Relaxed structures from a DFT study of an As dangling bond (backed by one Al, one Ga and one In) near the interface of Al2O3 on As-terminated In0.5Ga0.5As(001)

They can include metastable forms and reference structures, such as a clean host or a free molecule. Learned potentials proposed many of the starting structures, and made any amorphous part.

A reaction's end (Al58As56Ga24H4In24O81, charge -1, net moment 1 μB), relaxed in r2SCAN:
247
Lattice="11.849 0 0 0 11.7451 0 -0.5169 -0.4714 31.2563" pbc="T T T"
As 0.934 0.623 0.243
As 8.197 7.661 0.278
As 7.949 1.421 0.376
As 10.708 4.75 0.405
As 0.728 6.407 0.485
As 3.584 9.378 0.613
As 9.756 9.543 0.676
H 8.804 2.577 0.84
In 5.699 3.011 1.324
In 5.897 8.666 1.531
In 0.081 2.688 1.573
Ga 2.747 11.476 1.61
Ga 2.78 5.581 1.748
Ga 9.078 5.852 1.879
In -0.004 8.5 1.889
Ga 8.841 11.49 1.952
As 4.242 1.336 2.924
As 7.43 4.272 2.994
As 4.275 7.102 3.093
As 10.26 1.317 3.219
As 1.522 4.094 3.277
As 1.504 10.078 3.294
As 7.341 10.055 3.275
As 10.218 7.224 3.514
Ga 2.948 2.669 4.619
Ga 8.748 2.752 4.558
In 5.813 5.622 4.596
Ga 2.912 8.56 4.626
In 5.724 11.647 4.576
In 11.737 11.534 4.741
In -0.05 5.578 4.764
Ga 8.722 8.647 4.804
As 1.55 1.256 6.142
As 7.383 1.302 6.075
As 4.252 4.16 6.129
As 10.08 4.173 6.143
As 1.538 7.133 6.146
As 4.214 10.105 6.1
As 7.341 7.117 6.156
As 10.115 10.107 6.217
In -0.104 2.72 7.568
In 5.827 2.726 7.627
Ga 2.873 5.648 7.574
Ga 8.739 5.683 7.602
In -0.101 8.591 7.614
In 5.787 8.643 7.606
Ga 2.86 11.527 7.617
Ga 8.738 11.601 7.591
As 1.471 4.221 9.049
As 4.216 1.258 9.103
As 10.122 1.288 9.058
As 7.385 4.237 9.101
As 4.191 7.137 9.055
As 10.103 7.15 9.083
As 1.479 10.08 9.094
As 7.389 10.126 9.073
Ga 2.829 2.758 10.515
Ga 8.777 2.77 10.514
In -0.166 5.649 10.533
Ga 2.825 8.572 10.534
Ga 8.748 8.663 10.542
In -0.139 11.563 10.533
In 5.753 5.693 10.565
In 5.817 11.56 10.598
As 1.425 1.347 11.984
As 7.414 1.366 12.021
As 4.161 4.205 12.05
As 10.118 4.17 12.046
As 1.408 7.128 11.999
As 7.348 7.191 12
As 4.223 10.014 11.99
As 10.12 10.13 12.036
Ga 2.827 -0.19 13.295
Ga 8.695 5.678 13.396
Ga 8.803 -0.053 13.478
In 5.828 2.806 13.546
Ga 2.707 5.633 13.479
In -0.15 8.617 13.495
In -0.133 2.751 13.6
In 5.79 8.604 13.59
As 4.16 1.224 14.788
As 1.45 10.226 14.81
As 4.034 7.086 14.929
As 9.997 7.115 14.867
As 7.447 10.245 14.886
As 7.338 4.398 15.049
As 1.409 4.219 15.144
As 10.148 1.318 15.154
Ga 2.871 8.835 16.258
Ga 8.81 8.756 16.314
In 5.652 -0.227 16.355
Ga 2.797 2.492 16.415
Ga 8.709 2.915 16.466
In 11.54 5.761 16.486
In 5.54 5.7 16.581
In -0.07 11.487 16.614
As 0.774 7.953 17.499
As 6.599 7.963 17.511
H 8.421 0.326 17.758
As 2.123 0.565 17.804
As 7.313 1.363 17.766
As 4.549 3.511 17.774
As 10.661 9.442 17.931
As 4.675 9.588 17.85
As 9.96 4.531 18.251
H 1.104 7.667 18.951
Al 2.977 3.981 19.434
O 9.591 -0.226 19.744
O 1.375 4.693 19.74
O 6.855 5.921 19.834
Al -0.198 3.775 19.862
Al 6.895 7.872 19.911
O -0.035 1.987 19.956
Al 8.61 5.739 19.991
Al 1.541 1.082 20.085
Al 7.433 1.771 20.193
O 6.916 9.647 20.186
O 4.506 0.391 20.315
O 8.745 7.518 20.412
Al 10.372 1.079 20.502
O 9.098 2.361 20.526
O 3.788 5.202 20.545
Al 8.31 10.7 20.521
O 2.712 2.525 20.63
Al 5.606 10.856 20.632
O 6.076 2.828 20.708
Al 4.469 2.007 20.753
Al 5.444 5.779 20.876
O 7.106 0.197 20.958
Al 2.095 5.883 21.025
O 5.423 7.549 21.079
O 1.099 -0.083 21.296
O 2.601 7.562 21.395
O 11.111 3.893 21.587
O 8.709 4.992 21.623
O 0.349 6.43 21.572
Al 9.808 8.285 21.678
O -0.346 8.93 21.851
O 9.092 9.915 21.898
Al 9.293 3.348 22.026
Al 4.114 8.351 22.008
O 4.704 10.07 22.013
O 10.46 0.782 22.282
O 6.2 5.162 22.404
Al 1.047 7.888 22.381
Al 0.603 10.44 22.388
O 4.38 2.707 22.484
Al 6.145 3.362 22.464
O 1.951 4.811 22.486
Al 0.144 5.035 22.612
O 7.759 2.58 22.666
Al 2.69 3.255 22.755
Al 7.88 5.934 22.941
O 9.25 7.203 23.002
O 1.886 9.43 23.039
Al 9.678 10.903 23.246
Al 11.379 1.889 23.33
O 1.206 2.48 23.293
Al 4.753 11.017 23.579
O 10.06 3.033 23.678
O 4.07 7.741 23.708
O 5.846 0.784 23.773
O 11.36 10.773 23.834
O 8.435 0.102 24.057
O 3.495 0.559 24.1
Al 7.405 1.55 24.077
O 1.213 7.3 24.064
O 7.045 7.116 24.2
O 6.086 3.172 24.314
O 11.385 5.214 24.289
O 8.265 4.887 24.407
O 6.093 10.053 24.368
Al 4.597 1.98 24.47
O 8.999 9.5 24.528
O 3.199 3.354 24.61
Al 8.748 7.776 24.624
Al 2.542 8.584 24.562
Al 5.357 7.199 24.778
O 3.718 10.003 24.835
Al 9.921 4.323 24.903
O -0.059 1.446 25.002
Al 7.661 10.509 24.979
Al 1.475 2.454 25.189
Al 6.652 4.614 25.156
O 5.105 5.495 25.292
Al 0.803 6.068 25.301
Al -0.176 -0.233 25.412
Al 2.969 -0.254 25.65
Al 3.569 4.654 25.835
O 7.783 1.669 25.913
O 2.472 5.964 25.918
O 1.313 10.795 25.94
O 9.475 7.026 25.976
Al 5.264 9.878 25.986
O 2.419 1.363 26.231
O 0.93 3.792 26.176
O 4.891 2.064 26.3
O 5.277 8.119 26.292
O 2.188 8.486 26.317
O 9.805 3.473 26.447
O 10.271 0.095 26.487
Al 9.442 1.695 26.637
O 7.049 10.274 26.604
O 6.8 4.1 26.803
O 0.248 6.761 26.827
O 4.376 11.178 26.841
Al 6.48 2.35 26.939
Al 10.563 7.58 27.21
O 11.095 9.287 27.233
Al 1.092 9.6 27.341
Al 3.391 2.087 27.537
O 3.362 3.907 27.478
Al 2.091 7.019 27.474
Al 1.092 3.741 27.936
Al 5.167 7.66 28.031
Al 10.56 10.842 27.985
Al 9.65 3.757 28.315
O 3.786 6.591 28.251
Al 7.626 10.075 28.272
O 9.273 1.992 28.395
Al 6.72 4.921 28.367
O 6.578 6.659 28.396
O 8.365 8.542 28.432
O 0.396 11.153 28.371
O 1.722 2.133 28.534
O 11.32 4.149 28.642
O 1.591 5.433 28.63
Al 4.686 11.294 28.613
O 6.789 2.158 28.66
O 1.724 8.495 28.659
O 4.677 9.222 28.727
O 8.986 11.173 28.697
O 8.434 4.972 28.772
O 10.323 6.809 28.814
O 4.367 1.399 28.868
O 6.481 11.262 28.987
Al 3.549 4.978 29.053
Al 8.422 6.916 29.094
O 2.919 11.073 29.141
Al 7.937 0.857 29.25
O 5.317 4.275 29.179
Al 1.483 0.489 29.342
Al -0.128 5.768 29.348
Al 3.038 9.313 29.558
Al 5.379 2.565 29.794
H 9.531 9.45 30.507
As 3.042 3.73 31.175

A reaction's end (Al58As56Ga24H4In24O81, charge -1, net moment 1 μB), relaxed in r2SCAN:
247
Lattice="11.849 0 0 0 11.7451 0 -0.5169 -0.4714 31.2563" pbc="T T T"
As 3.587 4.27 0.008
As 0.301 6.448 0.14
As 0.971 0.614 0.275
As 10.514 4.554 0.272
As 8.237 7.674 0.252
As 8.352 1.86 0.405
H 1.618 5.741 0.489
As 3.617 9.32 0.638
As 9.78 9.591 0.638
In 5.83 2.86 1.298
In 0.082 2.702 1.549
In 5.992 8.733 1.489
Ga 2.787 11.44 1.62
Ga 9.038 5.771 1.824
Ga 8.821 11.66 1.786
In -0.02 8.471 1.881
Ga 3.244 5.507 2.007
As 4.279 1.306 2.928
As 7.422 4.237 3.017
As 10.316 1.315 3.219
As 1.575 4.15 3.226
As 4.475 7.209 3.221
As 7.436 10.137 3.209
As 1.53 10.027 3.288
As 10.22 7.142 3.46
Ga 8.805 2.748 4.543
Ga 2.972 2.674 4.596
In 5.78 11.636 4.571
In 5.923 5.607 4.686
Ga 2.944 8.574 4.679
Ga 8.779 8.659 4.735
In -0.077 11.516 4.728
In -0.002 5.586 4.769
As 1.588 1.247 6.125
As 7.428 1.302 6.072
As 4.277 4.154 6.13
As 10.128 4.172 6.141
As 4.267 10.116 6.118
As 1.573 7.131 6.168
As 7.431 7.154 6.174
As 10.153 10.089 6.203
In -0.07 2.705 7.561
In 5.863 2.719 7.622
Ga 2.906 5.635 7.589
Ga 8.807 5.694 7.611
In -0.07 8.593 7.626
In 5.83 8.637 7.617
Ga 2.905 11.54 7.621
Ga 8.77 11.588 7.581
As 4.254 1.263 9.115
As 10.152 1.277 9.055
As 1.497 4.207 9.054
As 7.422 4.241 9.09
As 4.225 7.131 9.06
As 10.149 7.152 9.11
As 1.517 10.087 9.094
As 7.425 10.126 9.082
Ga 2.858 2.754 10.525
Ga 8.803 2.766 10.508
In -0.13 5.636 10.548
Ga 2.856 8.57 10.535
In -0.11 11.559 10.536
In 5.787 5.684 10.566
Ga 8.778 8.662 10.555
In 5.849 11.557 10.607
As 1.448 1.345 11.991
As 7.44 1.368 12.026
As 1.438 7.126 12.005
As 7.372 7.189 12.007
As 4.248 10.013 11.998
As 10.147 10.13 12.047
As 4.187 4.205 12.056
As 10.138 4.163 12.052
Ga 2.846 -0.194 13.302
Ga 8.714 5.673 13.405
Ga 8.825 -0.054 13.485
Ga 2.73 5.629 13.487
In -0.129 8.609 13.502
In -0.117 2.744 13.607
In 5.845 2.8 13.553
In 5.81 8.597 13.597
As 4.17 1.224 14.797
As 1.464 10.224 14.817
As 4.05 7.082 14.938
As 10.014 7.112 14.878
As 7.465 10.242 14.892
As 7.35 4.396 15.058
As 10.161 1.316 15.166
As 1.422 4.216 15.151
Ga 2.881 8.83 16.265
Ga 8.825 8.754 16.325
In 5.664 -0.232 16.356
Ga 2.799 2.486 16.425
Ga 8.718 2.914 16.476
In 11.55 5.753 16.5
In 5.549 5.694 16.593
In -0.06 11.48 16.622
As 0.787 7.946 17.511
As 6.603 7.964 17.515
H 8.417 0.33 17.767
As 2.124 0.563 17.821
As 7.31 1.366 17.768
As 4.533 3.512 17.798
As 10.675 9.436 17.945
As 4.68 9.591 17.855
As 9.953 4.527 18.26
H 1.125 7.668 18.963
Al 2.948 3.986 19.446
O 9.565 -0.232 19.748
O 1.344 4.692 19.759
O 6.828 5.923 19.843
Al -0.22 3.763 19.884
Al 6.87 7.869 19.917
O -0.05 1.973 19.972
Al 8.586 5.736 19.988
Al 1.526 1.065 20.104
Al 7.413 1.769 20.197
O 6.888 9.639 20.207
O 4.472 0.384 20.324
O 8.728 7.517 20.392
Al 10.35 1.07 20.507
O 9.08 2.355 20.528
Al 8.28 10.698 20.527
O 3.754 5.205 20.558
Al 5.572 10.847 20.637
Al 4.449 2.006 20.742
O 2.685 2.529 20.653
O 6.054 2.827 20.701
Al 5.412 5.778 20.879
O 7.074 0.194 20.955
Al 2.057 5.881 21.048
O 5.387 7.546 21.085
O 1.098 -0.109 21.314
O 2.558 7.552 21.442
O 11.091 3.879 21.61
O 8.682 4.983 21.619
O 0.309 6.417 21.612
Al 9.789 8.283 21.659
O 11.481 8.914 21.882
O 9.079 9.913 21.894
Al 9.268 3.341 22.028
Al 4.08 8.337 22.029
O 4.66 10.061 22.019
O 10.448 0.777 22.284
O 6.169 5.156 22.403
Al 0.586 10.421 22.409
O 4.364 2.691 22.483
Al 6.119 3.358 22.459
O 1.926 4.801 22.502
Al 1.001 7.854 22.456
Al 0.119 5.02 22.65
O 7.728 2.574 22.655
Al 2.67 3.242 22.731
Al 7.846 5.926 22.933
O 9.212 7.201 22.968
O 1.836 9.395 23.1
Al 9.662 10.902 23.247
Al 11.355 1.89 23.339
O 1.188 2.474 23.292
Al 4.72 11.002 23.587
O 10.019 3.018 23.684
O 4.039 7.732 23.732
O 5.824 0.767 23.781
O 11.342 10.785 23.848
O 8.409 0.105 24.034
O 3.468 0.549 24.108
Al 7.382 1.55 24.071
O 1.166 7.244 24.147
O 7.019 7.128 24.179
O 6.062 3.162 24.309
O 11.353 5.181 24.326
O 8.226 4.885 24.404
O 6.061 10.031 24.365
Al 4.578 1.97 24.465
O 8.966 9.516 24.52
O 3.188 3.356 24.608
Al 8.71 7.796 24.571
Al 2.511 8.554 24.6
Al 5.345 7.206 24.788
Al 9.872 4.309 24.91
O 3.688 9.992 24.858
O -0.069 1.47 25.02
Al 7.624 10.529 24.964
Al 1.474 2.473 25.179
Al 6.624 4.596 25.16
O 5.092 5.498 25.292
Al -0.185 -0.216 25.422
Al 0.79 5.952 25.401
Al 2.946 -0.252 25.665
Al 3.566 4.652 25.843
O 7.774 1.666 25.898
O 9.491 7.038 25.882
O 2.49 5.987 25.969
Al 5.241 9.888 25.996
O 1.295 10.804 25.969
O 2.398 1.38 26.236
O 0.969 3.867 26.151
O 4.88 2.035 26.295
O 5.276 8.125 26.307
O 2.14 8.479 26.35
O 10.259 0.102 26.489
O 9.778 3.472 26.451
Al 9.426 1.704 26.641
O 7.009 10.345 26.594
O 6.759 4.076 26.802
Al 6.472 2.32 26.932
O 4.338 11.175 26.862
O 0.201 6.671 26.986
Al 10.492 7.636 27.14
O 11.085 9.304 27.22
Al 1.08 9.613 27.378
Al 3.404 2.076 27.535
O 3.379 3.894 27.485
Al 2.168 7.033 27.51
Al 1.131 3.738 27.939
Al 5.2 7.67 28.05
Al 10.541 10.862 27.991
O 3.825 6.597 28.286
Al 7.583 10.12 28.265
O 9.295 1.974 28.397
Al 9.65 3.735 28.377
Al 6.711 4.866 28.381
O 6.562 6.607 28.394
O 8.232 8.552 28.369
O 0.381 11.148 28.398
O 1.724 2.133 28.548
O 11.332 4.196 28.535
O 6.798 2.137 28.642
O 1.66 5.415 28.623
Al 4.676 11.289 28.635
O 10.187 6.866 28.701
O 1.726 8.485 28.689
O 4.676 9.222 28.74
O 8.971 11.166 28.707
O 8.418 4.954 28.761
O 4.356 1.391 28.877
Al -0.135 5.909 28.943
Al 8.353 6.929 29.041
O 6.457 11.275 29.021
Al 3.576 4.973 29.081
O 5.319 4.223 29.216
O 2.909 11.058 29.166
Al 7.954 0.866 29.318
Al 1.482 0.482 29.366
Al 3.047 9.302 29.591
Al 5.422 2.496 29.81
H 9.658 9.357 30.459

A reaction's end (Al58As56Ga24H4In24O81, charge -1, net moment 1 μB), relaxed in r2SCAN:
247
Lattice="11.849 0 0 0 11.7451 0 -0.5169 -0.4714 31.2563" pbc="T T T"
As 4.323 5.269 0.246
As 0.949 0.646 0.254
As 8.281 1.905 0.347
As 10.419 4.567 0.349
As 8.195 7.693 0.252
As 0.373 6.325 0.368
As 9.722 9.622 0.645
As 3.514 9.296 0.653
In 5.654 3.024 1.273
Ga 2.282 5.224 1.347
In 5.902 8.716 1.441
In 11.7 2.61 1.586
Ga 2.728 11.446 1.621
Ga 8.681 11.681 1.767
Ga 8.946 5.806 1.867
In 11.768 8.49 1.897
H 3.501 6.631 2.691
As 4.209 1.35 2.903
As 7.334 4.255 3.031
As 7.324 10.149 3.181
As 10.154 1.275 3.255
As 1.395 4.055 3.251
As 1.46 10.067 3.308
As 10.128 7.202 3.475
As 4.522 7.457 3.459
In 5.721 -0.052 4.555
Ga 2.918 2.682 4.576
Ga 8.712 2.796 4.566
In 5.856 5.62 4.717
Ga 8.689 8.714 4.744
In 11.697 11.541 4.744
In 11.756 5.641 4.753
Ga 2.883 8.728 4.802
As 1.513 1.293 6.126
As 7.359 1.337 6.088
As 4.185 4.179 6.128
As 10.065 4.214 6.148
As 1.504 7.167 6.167
As 7.367 7.189 6.189
As 10.078 10.121 6.219
As 4.223 10.241 6.193
In 5.789 2.761 7.624
In 11.718 2.752 7.568
Ga 2.834 5.675 7.593
Ga 8.751 5.738 7.622
In 11.71 8.62 7.632
In 5.774 8.682 7.631
Ga 8.71 11.627 7.595
Ga 2.833 11.628 7.664
As 4.198 1.324 9.146
As 10.1 1.315 9.058
As 1.442 4.244 9.064
As 7.364 4.276 9.087
As 4.168 7.165 9.056
As 10.094 7.185 9.125
As 1.456 10.123 9.092
As 7.375 10.162 9.096
In -0.161 -0.149 10.54
Ga 2.808 2.808 10.548
Ga 8.753 2.803 10.506
Ga 2.803 8.609 10.531
In 5.799 -0.149 10.613
In 5.738 5.725 10.565
In 11.672 5.673 10.557
Ga 8.729 8.698 10.567
As 1.407 1.375 11.994
As 7.402 1.4 12.025
As 10.097 4.19 12.05
As 1.399 7.16 12.004
As 7.33 7.217 12.011
As 4.205 10.041 11.992
As 4.152 4.247 12.067
As 10.108 10.161 12.051
Ga 2.812 -0.166 13.299
Ga 8.681 5.7 13.402
Ga 8.789 -0.023 13.485
Ga 2.696 5.67 13.489
In -0.163 8.64 13.502
In -0.151 2.776 13.605
In 5.818 2.835 13.553
In 5.773 8.633 13.595
As 4.153 1.243 14.784
As 1.441 10.244 14.813
As 4.021 7.118 14.937
As 9.987 7.134 14.871
As 7.434 10.269 14.889
As 1.4 4.244 15.141
As 7.334 4.419 15.057
As 10.137 1.339 15.159
Ga 8.799 8.776 16.314
Ga 2.862 8.861 16.272
In 5.64 -0.205 16.362
Ga 2.793 2.517 16.407
Ga 8.704 2.932 16.474
In 11.535 5.779 16.487
In -0.079 -0.24 16.612
In 5.528 5.721 16.574
As 0.767 7.971 17.504
As 6.593 7.976 17.51
H 8.417 0.337 17.751
As 2.122 0.578 17.783
As 7.31 1.375 17.77
As 4.555 3.531 17.753
As 10.654 9.46 17.928
As 4.676 9.606 17.86
As 9.973 4.526 18.25
H 1.092 7.682 18.957
Al 2.99 3.969 19.429
O 9.597 -0.226 19.74
O 1.387 4.684 19.745
O 6.863 5.911 19.826
Al -0.184 3.767 19.864
Al 6.905 7.861 19.906
O -0.022 1.98 19.952
Al 8.618 5.726 19.981
Al 1.556 1.076 20.069
Al 7.44 1.765 20.199
O 6.928 9.633 20.188
O 4.508 0.37 20.322
O 8.76 7.505 20.39
Al 10.385 1.073 20.499
O 9.11 2.354 20.524
O 3.799 5.185 20.548
Al 8.319 10.69 20.514
O 2.728 2.508 20.595
Al 5.614 10.84 20.629
O 6.07 2.81 20.71
Al 4.466 1.983 20.767
Al 5.453 5.766 20.87
O 7.114 0.184 20.953
Al 2.11 5.863 21.031
O 5.433 7.535 21.077
O 1.12 -0.095 21.277
O 2.614 7.541 21.398
O 11.127 3.881 21.591
O 8.719 4.978 21.613
O 0.363 6.411 21.584
Al 9.828 8.268 21.652
O -0.324 8.915 21.828
O 9.114 9.896 21.879
Al 9.309 3.339 22.024
Al 4.125 8.334 22.01
O 4.716 10.052 22.014
O 10.485 0.771 22.277
O 6.208 5.147 22.398
Al 1.06 7.875 22.378
Al 0.628 10.426 22.366
O 4.375 2.69 22.491
Al 6.148 3.348 22.462
O 1.969 4.801 22.501
Al 0.161 5.016 22.624
O 7.768 2.573 22.652
Al 2.704 3.256 22.806
Al 7.888 5.917 22.93
O 9.261 7.188 22.974
O 1.912 9.418 23.025
Al 9.704 10.88 23.226
Al 11.395 1.876 23.336
O 1.223 2.466 23.313
Al 4.768 10.998 23.579
O 5.861 0.768 23.749
O 10.075 3.023 23.68
O 4.08 7.723 23.712
O 11.383 10.741 23.813
O 8.45 0.073 24.016
Al 7.43 1.523 24.045
O 3.51 0.537 24.123
O 1.204 7.316 24.075
O 7.06 7.106 24.187
O 6.089 3.156 24.306
O 11.41 5.193 24.305
O 8.271 4.872 24.398
O 6.115 10.039 24.363
Al 4.617 1.954 24.47
O 9.022 9.483 24.516
O 3.217 3.324 24.636
Al 8.765 7.762 24.594
Al 2.557 8.581 24.559
Al 5.375 7.186 24.779
O 3.743 9.981 24.837
Al 9.927 4.316 24.91
O -0.042 1.402 25
Al 7.687 10.498 24.966
Al 1.494 2.401 25.22
Al 6.66 4.593 25.15
O 5.114 5.482 25.293
Al 0.793 6.093 25.307
Al -0.156 -0.281 25.397
Al 2.996 -0.286 25.674
Al 3.583 4.633 25.85
O 7.833 1.651 25.859
O 2.453 5.917 25.909
O 9.529 6.994 25.915
O 1.335 10.75 25.929
Al 5.3 9.862 25.985
O 0.946 3.709 26.224
O 2.436 1.318 26.281
O 4.919 2.001 26.292
O 5.322 8.105 26.298
O 2.21 8.446 26.315
O 9.819 3.459 26.445
O 10.29 0.053 26.468
Al 9.485 1.674 26.61
O 7.076 10.291 26.594
O 6.806 4.055 26.787
Al 6.522 2.296 26.888
O 0.255 6.721 26.879
O 4.385 11.116 26.872
Al 10.547 7.577 27.191
O 11.122 9.267 27.226
Al 1.119 9.564 27.343
O 3.415 3.871 27.486
Al 2.129 6.98 27.469
Al 3.449 2.05 27.56
Al 1.116 3.687 27.968
Al 5.192 7.623 28.032
Al 10.596 10.829 27.978
O 3.822 6.534 28.183
Al 9.671 3.704 28.334
O 8.347 8.48 28.344
Al 7.649 10.041 28.264
O 9.357 1.933 28.369
Al 6.731 4.841 28.369
O 6.567 6.58 28.413
O 0.437 11.13 28.365
O 6.867 2.031 28.571
O 1.8 2.124 28.615
O 11.339 4.125 28.642
O 1.639 5.374 28.649
Al 4.716 11.216 28.647
O 8.446 4.93 28.744
O 1.74 8.442 28.659
O 9.025 11.112 28.704
O 10.293 6.789 28.769
O 4.674 9.154 28.766
O 4.413 1.324 28.879
Al 3.611 4.951 29.045
O 6.502 11.169 29.032
Al 8.408 6.873 29.063
O 5.371 4.098 29.172
Al -0.114 5.782 29.222
O 2.941 11.018 29.188
Al 8.024 0.809 29.288
Al 1.521 0.45 29.363
Al 3.038 9.254 29.593
Al 5.544 2.378 29.784
H 9.604 9.385 30.468

A reaction's end (Al58As56Ga24H4In24O81, charge -1, net moment 1 μB), relaxed in r2SCAN:
247
Lattice="11.849 0 0 0 11.7451 0 -0.5169 -0.4714 31.2563" pbc="T T T"
As 4.04 4.748 0.137
As 0.97 0.68 0.25
As 8.165 7.67 0.279
As 8.411 1.827 0.385
As 10.644 4.737 0.411
H 5.246 5.639 0.378
As 0.643 6.431 0.497
As 3.537 9.346 0.619
As 9.694 9.588 0.655
In 5.946 2.732 1.315
In 5.856 8.685 1.549
In 11.799 2.671 1.595
Ga 2.739 11.462 1.619
Ga 8.732 11.618 1.813
Ga 2.635 5.71 1.877
Ga 9.026 5.838 1.885
In 11.762 8.538 1.903
As 4.249 1.314 2.925
As 7.391 4.266 3.019
As 10.209 1.287 3.248
As 4.235 7.153 3.171
As 7.336 10.109 3.228
As 1.466 4.073 3.276
As 1.472 10.083 3.303
As 10.179 7.212 3.515
Ga 2.951 2.69 4.608
Ga 8.736 2.774 4.566
In 5.783 5.625 4.614
In 5.715 11.637 4.594
Ga 2.879 8.598 4.675
In -0.075 5.583 4.775
Ga 8.703 8.679 4.776
In 11.718 11.54 4.759
As 1.545 1.271 6.135
As 7.369 1.31 6.082
As 4.229 4.167 6.146
As 7.324 7.144 6.141
As 4.198 10.125 6.134
As 10.063 4.182 6.16
As 1.507 7.141 6.163
As 10.092 10.11 6.225
In -0.114 2.726 7.57
In 5.812 2.729 7.633
Ga 2.847 5.657 7.586
Ga 8.72 5.706 7.597
In 5.773 8.645 7.616
In 11.721 8.597 7.628
Ga 2.845 11.553 7.631
Ga 8.719 11.609 7.596
As 4.203 1.273 9.12
As 10.11 1.293 9.06
As 1.453 4.226 9.06
As 7.37 4.251 9.098
As 4.174 7.141 9.062
As 10.081 7.157 9.096
As 1.462 10.091 9.096
As 7.374 10.133 9.08
Ga 2.816 2.769 10.528
Ga 8.765 2.781 10.51
In 11.667 5.655 10.539
Ga 2.81 8.582 10.535
In -0.153 11.571 10.538
In 5.74 5.699 10.569
Ga 8.731 8.672 10.551
In 5.804 11.567 10.605
As 1.414 1.352 11.99
As 7.406 1.375 12.02
As 1.396 7.135 12.001
As 7.334 7.197 12.007
As 4.21 10.019 11.995
As 10.109 10.136 12.042
As 4.152 4.213 12.059
As 10.105 4.173 12.051
Ga 2.817 -0.185 13.299
Ga 8.685 5.683 13.399
Ga 8.794 -0.046 13.48
In 5.822 2.811 13.548
Ga 2.698 5.642 13.482
In -0.159 8.623 13.498
In -0.142 2.757 13.603
In 5.778 8.61 13.595
As 4.155 1.227 14.788
As 1.443 10.229 14.815
As 4.025 7.091 14.935
As 9.989 7.12 14.869
As 7.439 10.251 14.888
As 1.404 4.224 15.145
As 7.333 4.401 15.052
As 10.143 1.321 15.156
Ga 2.865 8.84 16.266
Ga 8.804 8.761 16.313
In 5.644 -0.224 16.359
Ga 2.794 2.498 16.412
Ga 8.707 2.917 16.466
In 11.537 5.766 16.485
In 5.535 5.703 16.58
In -0.076 11.49 16.617
As 0.768 7.957 17.503
As 6.595 7.965 17.51
H 8.42 0.324 17.751
As 2.123 0.569 17.798
As 7.314 1.362 17.766
As 4.553 3.509 17.77
As 10.655 9.445 17.933
As 4.673 9.591 17.857
As 9.965 4.528 18.25
H 1.095 7.666 18.955
Al 2.986 3.978 19.431
O 9.6 -0.223 19.741
O 1.384 4.691 19.74
O 6.862 5.918 19.829
Al -0.19 3.775 19.859
Al 6.903 7.87 19.907
O -0.025 1.989 19.954
Al 8.617 5.734 19.985
Al 1.55 1.084 20.078
Al 7.444 1.769 20.192
O 6.926 9.644 20.182
O 4.515 0.388 20.313
O 8.754 7.513 20.405
Al 10.383 1.079 20.5
O 9.109 2.361 20.525
O 3.798 5.197 20.544
Al 8.32 10.696 20.515
O 2.72 2.524 20.632
Al 5.616 10.854 20.628
Al 4.479 2.004 20.75
O 6.086 2.825 20.706
Al 5.453 5.776 20.873
O 7.117 0.193 20.955
Al 2.107 5.876 21.026
O 5.433 7.545 21.077
O 1.11 -0.083 21.286
O 2.614 7.555 21.391
O 11.122 3.893 21.585
O 8.718 4.989 21.619
O 0.362 6.425 21.575
Al 9.822 8.278 21.666
O -0.33 8.927 21.835
O 9.105 9.907 21.888
Al 9.307 3.348 22.024
Al 4.124 8.349 22.004
O 4.717 10.067 22.011
O 10.474 0.778 22.279
O 6.21 5.16 22.401
Al 1.059 7.889 22.37
Al 0.618 10.438 22.374
O 4.389 2.7 22.482
Al 6.155 3.359 22.461
O 1.964 4.804 22.489
Al 0.158 5.028 22.615
O 7.771 2.58 22.661
Al 2.697 3.243 22.748
Al 7.891 5.931 22.936
O 9.268 7.196 22.993
O 1.908 9.432 23.022
Al 9.695 10.893 23.235
Al 11.39 1.883 23.331
O 1.217 2.469 23.294
Al 4.768 11.012 23.577
O 10.076 3.034 23.677
O 4.081 7.739 23.705
O 5.858 0.78 23.753
O 11.376 10.758 23.821
O 8.447 0.086 24.038
O 3.506 0.553 24.111
Al 7.423 1.536 24.058
O 1.212 7.323 24.061
O 7.064 7.118 24.194
O 6.092 3.169 24.308
O 11.404 5.211 24.295
O 8.274 4.885 24.404
O 6.111 10.052 24.368
Al 4.613 1.972 24.46
O 9.021 9.491 24.524
O 3.207 3.335 24.61
Al 8.772 7.768 24.617
Al 2.556 8.593 24.552
Al 5.375 7.2 24.771
O 3.738 9.998 24.833
Al 9.931 4.324 24.905
O -0.045 1.425 24.997
Al 7.683 10.501 24.977
Al 1.493 2.427 25.195
Al 6.66 4.605 25.152
O 5.114 5.495 25.28
Al 0.796 6.103 25.293
Al -0.162 -0.254 25.401
Al 2.989 -0.266 25.662
Al 3.578 4.651 25.811
O 7.813 1.663 25.881
O 2.459 5.942 25.903
O 1.328 10.776 25.93
O 9.516 7.011 25.958
Al 5.29 9.874 25.985
O 0.935 3.738 26.199
O 2.427 1.341 26.261
O 4.913 2.025 26.288
O 5.305 8.114 26.29
O 2.203 8.475 26.306
O 9.817 3.471 26.444
O 10.285 0.074 26.475
Al 9.467 1.685 26.621
O 7.071 10.274 26.603
O 6.803 4.078 26.796
O 0.264 6.751 26.85
Al 6.507 2.32 26.911
O 4.389 11.151 26.855
Al 10.565 7.574 27.224
O 11.114 9.278 27.245
Al 1.109 9.591 27.339
O 3.417 3.897 27.449
Al 3.433 2.078 27.535
Al 2.103 7.014 27.456
Al 1.076 3.709 27.945
Al 5.183 7.647 28.026
Al 10.585 10.843 27.984
O 3.796 6.576 28.203
Al 9.657 3.73 28.318
Al 7.647 10.052 28.274
O 9.317 1.964 28.374
Al 6.722 4.879 28.369
O 6.565 6.615 28.409
O 8.362 8.498 28.397
O 0.425 11.159 28.362
O 6.831 2.091 28.615
O 1.783 2.159 28.592
O 1.738 8.475 28.65
Al 4.711 11.258 28.628
O 11.323 4.136 28.659
O 1.624 5.371 28.65
O 4.681 9.192 28.741
O 9.013 11.137 28.701
O 8.436 4.946 28.769
O 10.325 6.787 28.818
O 4.386 1.37 28.871
Al 3.561 4.97 28.98
O 6.5 11.218 29.013
Al 8.419 6.887 29.101
O 5.334 4.181 29.173
O 2.937 11.052 29.154
Al 1.515 0.48 29.348
Al 7.981 0.823 29.288
Al -0.117 5.755 29.355
Al 3.043 9.291 29.568
Al 5.473 2.459 29.785
H 9.561 9.384 30.481
